DFT results

amorphous Al2O3 film surface with an areal OH density of 7.2/nm², reaction C2H5S* + H* → EtSH at a full inhibitor layer of ethanethiol (bound by EtSH + OH* → C2H5S* + H2O; 4.5 per nm²), 1.11 nm² surface unit cell; r2SCAN+rVV10 (remark: an unconfirmed saddle; one patch of a glass that a learned potential made; the slab has a lower form); dTS(H–S) of the bond formed in the reaction 1.41 Å; dTS(O–H) of the bond cleaved in the reaction 1.81 Å; dTS(S–Al) of the bond cleaved in the reaction 2.40 Å; TS imaginary frequency (lower bound) 45 cm-1